Calculated properties

- reaction of In(CH$_3$)$_2$F with HF to form In(CH$_3$)F$_2$ and CH$_4$ in the gas phase: ωB97X-D3(BJ) reacting In-C bond length in reactant 1 2.12 angstrom, Mayer bond order (MBO) of the reactive In–C bond in the first reactant 1.06, q$_{Hirshfeld}$(In) in the first reactant 0.68 e, second reactant's reacting H–F bond length 0.93 angstrom, Mayer bond order of the reacting H-F bond in the second reactant 0.97